[r2SCAN] WO3 (tungstic oxide) (R-3c): median energy of optical excitations = 4.215 eV
[PBEsol] Sc2Co3Pt (R-3m), Zn dopant on a Co site, x_Zn = 16.7%: a-axis length = 4.847 Å, lattice constant c = 12.69 Å, average distance from the dopant site to its 12 nearest neighbors = 2.712 Å, change in average atomic volume = 1.963 %
[MS-B86bl] tetragonal VIr, Zn dopant on an Ir site, substitution level 1/16: density of states within about 0.4 eV of the Fermi energy = 0.911 states/eV per atom
[r2SCAN] phi-AgIn2 (I4/mcm): density of states within about 0.2 eV of the Fermi energy = 0.388 states/eV per atom